First-principles data

With r2SCAN + spin-orbit coupling, we obtain for electrons in the conduction band of ScBiBa2O6 (No. 225) a Seebeck coefficient at 600 K and a carrier concentration of 1e+18 cm⁻³ of -612 uV/K, a Seebeck coefficient at 600 K and a carrier concentration of 1e+19 cm⁻³ of -414 uV/K, a Seebeck coefficient at 600 K and a carrier concentration of 1e+20 cm⁻³ of -225 uV/K and a Seebeck coefficient at 600 K and a carrier concentration of 1e+21 cm⁻³ of -79 uV/K.

Calculations on holes in the valence band of WLi6N4 (No. 137) with HSE06 + spin-orbit coupling yield a Seebeck coefficient at 600 K and a carrier concentration of 1e+18 cm⁻³ of 710 uV/K, a Seebeck coefficient at 600 K and a carrier concentration of 1e+19 cm⁻³ of 512 uV/K, a Seebeck coefficient at 600 K and a carrier concentration of 1e+20 cm⁻³ of 318 uV/K and a Seebeck coefficient at 600 K and a carrier concentration of 1e+21 cm⁻³ of 153 uV/K.

Calculations on holes in alpha-Zn3(PO4)2 (C2/c) with HSE06 + spin-orbit coupling yield a Seebeck coefficient at 600 K and a carrier concentration of 1e+18 cm⁻³ of 765 uV/K, a Seebeck coefficient at 600 K and a carrier concentration of 1e+19 cm⁻³ of 567 uV/K, a Seebeck coefficient at 600 K and a carrier concentration of 1e+20 cm⁻³ of 369 uV/K and a Seebeck coefficient at 600 K and a carrier concentration of 1e+21 cm⁻³ of 181 uV/K.

With HSE06 + spin-orbit coupling, we obtain for holes in La3Ga5SnO14 (P321) a Seebeck coefficient at 600 K and a carrier concentration of 1e+18 cm⁻³ of 807 uV/K, a Seebeck coefficient at 600 K and a carrier concentration of 1e+19 cm⁻³ of 609 uV/K, a Seebeck coefficient at 600 K and a carrier concentration of 1e+20 cm⁻³ of 411 uV/K and a Seebeck coefficient at 600 K and a carrier concentration of 1e+21 cm⁻³ of 216 uV/K.

Calculations on electrons in RbLuS2 (R-3m) with r2SCAN + spin-orbit coupling yield a Seebeck coefficient at 600 K and a carrier concentration of 1e+18 cm⁻³ of -616 uV/K, a Seebeck coefficient at 600 K and a carrier concentration of 1e+19 cm⁻³ of -419 uV/K, a Seebeck coefficient at 600 K and a carrier concentration of 1e+20 cm⁻³ of -227 uV/K and a Seebeck coefficient at 600 K and a carrier concentration of 1e+21 cm⁻³ of -78 uV/K.

Calculations on electrons in the conduction band of TiBa2S4 (No. 62) with r2SCAN + spin-orbit coupling yield a Seebeck coefficient at 600 K and a carrier concentration of 1e+18 cm⁻³ of -652 uV/K, a Seebeck coefficient at 600 K and a carrier concentration of 1e+19 cm⁻³ of -455 uV/K, a Seebeck coefficient at 600 K and a carrier concentration of 1e+20 cm⁻³ of -266 uV/K and a Seebeck coefficient at 600 K and a carrier concentration of 1e+21 cm⁻³ of -114 uV/K.

Calculations on electrons in the conduction band of NbY3O7 (No. 2) with r2SCAN + spin-orbit coupling yield a Seebeck coefficient at 600 K and a carrier concentration of 1e+18 cm⁻³ of -720 uV/K, a Seebeck coefficient at 600 K and a carrier concentration of 1e+19 cm⁻³ of -522 uV/K, a Seebeck coefficient at 600 K and a carrier concentration of 1e+20 cm⁻³ of -324 uV/K and a Seebeck coefficient at 600 K and a carrier concentration of 1e+21 cm⁻³ of -139 uV/K.

With HSE06 + spin-orbit coupling, we obtain for holes in the valence band of C6H6KNaO7 (No. 2) a Seebeck coefficient at 600 K and a carrier concentration of 1e+18 cm⁻³ of 764 uV/K, a Seebeck coefficient at 600 K and a carrier concentration of 1e+19 cm⁻³ of 565 uV/K, a Seebeck coefficient at 600 K and a carrier concentration of 1e+20 cm⁻³ of 366 uV/K and a Seebeck coefficient at 600 K and a carrier concentration of 1e+21 cm⁻³ of 159 uV/K.

With HSE06 + spin-orbit coupling, we obtain for holes in the valence band of 4H-CdBr2 a Seebeck coefficient at 600 K and a carrier concentration of 1e+18 cm⁻³ of 772 uV/K, a Seebeck coefficient at 600 K and a carrier concentration of 1e+19 cm⁻³ of 573 uV/K, a Seebeck coefficient at 600 K and a carrier concentration of 1e+20 cm⁻³ of 376 uV/K and a Seebeck coefficient at 600 K and a carrier concentration of 1e+21 cm⁻³ of 188 uV/K.

Calculations on electrons in the conduction band of ZrCuCsSe3 (No. 63) with r2SCAN + spin-orbit coupling (remark: The undoped crystal's own electrons and holes change the coefficient by 10 μV/K or more up to 10¹⁹ per cm³ at 600 K and up to 10²⁰ at 900 K, and the second set's often at heavier doping and lower temperature too. Those values hang on the gap, and on giving electrons and holes the same relaxation time. r2SCAN usually makes a gap too narrow. HSE06 gives these bands a gap of 0.95 eV) yield a Seebeck coefficient at 600 K and a carrier concentration of 1e+18 cm⁻³ of -181 uV/K, a Seebeck coefficient at 600 K and a carrier concentration of 1e+19 cm⁻³ of -462 uV/K, a Seebeck coefficient at 600 K and a carrier concentration of 1e+20 cm⁻³ of -286 uV/K and a Seebeck coefficient at 600 K and a carrier concentration of 1e+21 cm⁻³ of -86 uV/K.

Calculations on electrons in the conduction band of PtPbF6 (No. 166) with HSE06 + spin-orbit coupling yield a Seebeck coefficient at 600 K and a carrier concentration of 1e+18 cm⁻³ of -541 uV/K, a Seebeck coefficient at 600 K and a carrier concentration of 1e+19 cm⁻³ of -345 uV/K, a Seebeck coefficient at 600 K and a carrier concentration of 1e+20 cm⁻³ of -169 uV/K and a Seebeck coefficient at 600 K and a carrier concentration of 1e+21 cm⁻³ of -77 uV/K.

Calculations on holes in the valence band of Ga3Sr3SbSi2O14 (No. 150) with r2SCAN + spin-orbit coupling (remark: The holes are so heavy that they may hop rather than move in bands, which the calculation assumes) yield a Seebeck coefficient at 600 K and a carrier concentration of 1e+18 cm⁻³ of 839 uV/K, a Seebeck coefficient at 600 K and a carrier concentration of 1e+19 cm⁻³ of 641 uV/K, a Seebeck coefficient at 600 K and a carrier concentration of 1e+20 cm⁻³ of 442 uV/K and a Seebeck coefficient at 600 K and a carrier concentration of 1e+21 cm⁻³ of 244 uV/K.

Calculations on electrons in the conduction band of SnPtO4 (No. 109) with r2SCAN + spin-orbit coupling (remark: The undoped crystal's own electrons and holes change the coefficient by 10 μV/K or more up to 10¹⁸ per cm³ at 900 K, and the second set's often at heavier doping and lower temperature too. Those values hang on the gap, and on giving electrons and holes the same relaxation time. r2SCAN usually makes a gap too narrow. HSE06 gives these bands a gap of 2.63 eV) yield a Seebeck coefficient at 600 K and a carrier concentration of 1e+18 cm⁻³ of -607 uV/K, a Seebeck coefficient at 600 K and a carrier concentration of 1e+19 cm⁻³ of -411 uV/K, a Seebeck coefficient at 600 K and a carrier concentration of 1e+20 cm⁻³ of -230 uV/K and a Seebeck coefficient at 600 K and a carrier concentration of 1e+21 cm⁻³ of -119 uV/K.

With HSE06 + spin-orbit coupling, we obtain for electrons in KIO4 (I41/a) a Seebeck coefficient at 600 K and a carrier concentration of 1e+18 cm⁻³ of -539 uV/K, a Seebeck coefficient at 600 K and a carrier concentration of 1e+19 cm⁻³ of -342 uV/K, a Seebeck coefficient at 600 K and a carrier concentration of 1e+20 cm⁻³ of -160 uV/K and a Seebeck coefficient at 600 K and a carrier concentration of 1e+21 cm⁻³ of -47 uV/K.

With HSE06 + spin-orbit coupling, we obtain for holes in the valence band of InTlS2 (No. 166) a Seebeck coefficient at 600 K and a carrier concentration of 1e+18 cm⁻³ of 540 uV/K, a Seebeck coefficient at 600 K and a carrier concentration of 1e+19 cm⁻³ of 343 uV/K, a Seebeck coefficient at 600 K and a carrier concentration of 1e+20 cm⁻³ of 156 uV/K and a Seebeck coefficient at 600 K and a carrier concentration of 1e+21 cm⁻³ of 52 uV/K.

Calculations on holes in the valence band of BiScB2O6 (No. 148) with HSE06 + spin-orbit coupling yield a Seebeck coefficient at 600 K and a carrier concentration of 1e+18 cm⁻³ of 797 uV/K, a Seebeck coefficient at 600 K and a carrier concentration of 1e+19 cm⁻³ of 599 uV/K, a Seebeck coefficient at 600 K and a carrier concentration of 1e+20 cm⁻³ of 401 uV/K and a Seebeck coefficient at 600 K and a carrier concentration of 1e+21 cm⁻³ of 205 uV/K.

With HSE06 + spin-orbit coupling, we obtain for electrons in the conduction band of D024 Pt3Zr (No. 194) a Seebeck coefficient at 600 K and a carrier concentration of 1e+18 cm⁻³ of -1 uV/K, a Seebeck coefficient at 600 K and a carrier concentration of 1e+19 cm⁻³ of -1 uV/K, a Seebeck coefficient at 600 K and a carrier concentration of 1e+20 cm⁻³ of -2 uV/K and a Seebeck coefficient at 600 K and a carrier concentration of 1e+21 cm⁻³ of -2 uV/K.

Calculations on electrons in the conduction band of InGeTe3 (No. 162) with HSE06 + spin-orbit coupling yield a Seebeck coefficient at 600 K and a carrier concentration of 1e+18 cm⁻³ of -581 uV/K, a Seebeck coefficient at 600 K and a carrier concentration of 1e+19 cm⁻³ of -384 uV/K, a Seebeck coefficient at 600 K and a carrier concentration of 1e+20 cm⁻³ of -198 uV/K and a Seebeck coefficient at 600 K and a carrier concentration of 1e+21 cm⁻³ of -58 uV/K.

Calculations on holes in the valence band of Pt4SeS3 (No. 115) with HSE06 + spin-orbit coupling yield a Seebeck coefficient at 600 K and a carrier concentration of 1e+18 cm⁻³ of 661 uV/K, a Seebeck coefficient at 600 K and a carrier concentration of 1e+19 cm⁻³ of 465 uV/K, a Seebeck coefficient at 600 K and a carrier concentration of 1e+20 cm⁻³ of 288 uV/K and a Seebeck coefficient at 600 K and a carrier concentration of 1e+21 cm⁻³ of 153 uV/K.

Calculations on electrons in Ga2Te2Se (Cc) with r2SCAN + spin-orbit coupling yield a Seebeck coefficient at 600 K and a carrier concentration of 1e+18 cm⁻³ of -581 uV/K, a Seebeck coefficient at 600 K and a carrier concentration of 1e+19 cm⁻³ of -389 uV/K, a Seebeck coefficient at 600 K and a carrier concentration of 1e+20 cm⁻³ of -234 uV/K and a Seebeck coefficient at 600 K and a carrier concentration of 1e+21 cm⁻³ of -115 uV/K.

Calculations on holes in Y3Ag3TiS8 (R-3m) with HSE06 + spin-orbit coupling yield a Seebeck coefficient at 600 K and a carrier concentration of 1e+18 cm⁻³ of 683 uV/K, a Seebeck coefficient at 600 K and a carrier concentration of 1e+19 cm⁻³ of 485 uV/K, a Seebeck coefficient at 600 K and a carrier concentration of 1e+20 cm⁻³ of 287 uV/K and a Seebeck coefficient at 600 K and a carrier concentration of 1e+21 cm⁻³ of 108 uV/K.

Calculations on electrons in BaSr(SeO4)2 (R-3) with r2SCAN + spin-orbit coupling yield a Seebeck coefficient at 600 K and a carrier concentration of 1e+18 cm⁻³ of -508 uV/K, a Seebeck coefficient at 600 K and a carrier concentration of 1e+19 cm⁻³ of -312 uV/K and a Seebeck coefficient at 600 K and a carrier concentration of 1e+20 cm⁻³ of -135 uV/K.

With HSE06 + spin-orbit coupling, we obtain for holes in Na2ZnAlF7 (Imma) a Seebeck coefficient at 600 K and a carrier concentration of 1e+18 cm⁻³ of 735 uV/K, a Seebeck coefficient at 600 K and a carrier concentration of 1e+19 cm⁻³ of 536 uV/K, a Seebeck coefficient at 600 K and a carrier concentration of 1e+20 cm⁻³ of 339 uV/K and a Seebeck coefficient at 600 K and a carrier concentration of 1e+21 cm⁻³ of 147 uV/K.

Calculations on holes in ZnAl2TeSe3 (P1) with HSE06 + spin-orbit coupling yield a Seebeck coefficient at 600 K and a carrier concentration of 1e+18 cm⁻³ of 671 uV/K, a Seebeck coefficient at 600 K and a carrier concentration of 1e+19 cm⁻³ of 474 uV/K, a Seebeck coefficient at 600 K and a carrier concentration of 1e+20 cm⁻³ of 283 uV/K and a Seebeck coefficient at 600 K and a carrier concentration of 1e+21 cm⁻³ of 114 uV/K.

With DFT-HSE06, we obtain for holes in KPrPdO3 (C2/m) a Seebeck coefficient at 600 K and a carrier concentration of 1e+18 cm⁻³ of 794 uV/K, a Seebeck coefficient at 600 K and a carrier concentration of 1e+19 cm⁻³ of 596 uV/K, a Seebeck coefficient at 600 K and a carrier concentration of 1e+20 cm⁻³ of 397 uV/K and a Seebeck coefficient at 600 K and a carrier concentration of 1e+21 cm⁻³ of 196 uV/K.

With HSE06 + spin-orbit coupling, we obtain for electrons in Ba5As2OS (Cmc21) a Seebeck coefficient at 600 K and a carrier concentration of 1e+18 cm⁻³ of -497 uV/K, a Seebeck coefficient at 600 K and a carrier concentration of 1e+19 cm⁻³ of -302 uV/K and a Seebeck coefficient at 600 K and a carrier concentration of 1e+20 cm⁻³ of -129 uV/K.

Calculations on electrons in the conduction band of half-Heusler RuTaSb with r2SCAN + spin-orbit coupling (remark: The undoped crystal's own electrons and holes change the coefficient by 10 μV/K or more up to 10¹⁸ per cm³ at 900 K, and the second set's often at heavier doping and lower temperature too. Those values hang on the gap, and on giving electrons and holes the same relaxation time. HSE06 gives these bands a gap of 1.27 eV) yield a Seebeck coefficient at 600 K and a carrier concentration of 1e+18 cm⁻³ of -543 uV/K, a Seebeck coefficient at 600 K and a carrier concentration of 1e+19 cm⁻³ of -347 uV/K, a Seebeck coefficient at 600 K and a carrier concentration of 1e+20 cm⁻³ of -166 uV/K and a Seebeck coefficient at 600 K and a carrier concentration of 1e+21 cm⁻³ of -75 uV/K.

Calculations on electrons in the conduction band of Sn7TiO16 (No. 71) with HSE06 + spin-orbit coupling yield a Seebeck coefficient at 600 K and a carrier concentration of 1e+18 cm⁻³ of -421 uV/K, a Seebeck coefficient at 600 K and a carrier concentration of 1e+19 cm⁻³ of -230 uV/K and a Seebeck coefficient at 600 K and a carrier concentration of 1e+20 cm⁻³ of -88 uV/K.

With r2SCAN + spin-orbit coupling, we obtain for electrons in the conduction band of HgCu2SiTe3Se (No. 8) (remark: The undoped crystal's own electrons and holes change the coefficient by 10 μV/K or more up to 10¹⁸ per cm³ at 300 K, up to 10¹⁹ at 600 K and up to 10¹⁹ at 900 K, and the second set's often at heavier doping and lower temperature too. Those values hang on the gap, and on giving electrons and holes the same relaxation time. r2SCAN usually makes a gap too narrow. HSE06 gives these bands a gap of 0.59 eV) a Seebeck coefficient at 600 K and a carrier concentration of 1e+18 cm⁻³ of -77 uV/K, a Seebeck coefficient at 600 K and a carrier concentration of 1e+19 cm⁻³ of -143 uV/K and a Seebeck coefficient at 600 K and a carrier concentration of 1e+20 cm⁻³ of -84 uV/K.

Calculations on electrons in the conduction band of InPd2Zr2Sb (No. 122) with HSE06 + spin-orbit coupling yield a Seebeck coefficient at 600 K and a carrier concentration of 1e+18 cm⁻³ of -560 uV/K, a Seebeck coefficient at 600 K and a carrier concentration of 1e+19 cm⁻³ of -428 uV/K, a Seebeck coefficient at 600 K and a carrier concentration of 1e+20 cm⁻³ of -235 uV/K and a Seebeck coefficient at 600 K and a carrier concentration of 1e+21 cm⁻³ of -76 uV/K.

With HSE06 + spin-orbit coupling, we obtain for holes in the valence band of CrSr2O5 (No. 12) a Seebeck coefficient at 600 K and a carrier concentration of 1e+18 cm⁻³ of 747 uV/K, a Seebeck coefficient at 600 K and a carrier concentration of 1e+19 cm⁻³ of 548 uV/K, a Seebeck coefficient at 600 K and a carrier concentration of 1e+20 cm⁻³ of 350 uV/K and a Seebeck coefficient at 600 K and a carrier concentration of 1e+21 cm⁻³ of 145 uV/K.

With r2SCAN + spin-orbit coupling, we obtain for holes in the valence band of InAs3O9 (No. 9) a Seebeck coefficient at 600 K and a carrier concentration of 1e+18 cm⁻³ of 743 uV/K, a Seebeck coefficient at 600 K and a carrier concentration of 1e+19 cm⁻³ of 545 uV/K, a Seebeck coefficient at 600 K and a carrier concentration of 1e+20 cm⁻³ of 347 uV/K and a Seebeck coefficient at 600 K and a carrier concentration of 1e+21 cm⁻³ of 154 uV/K.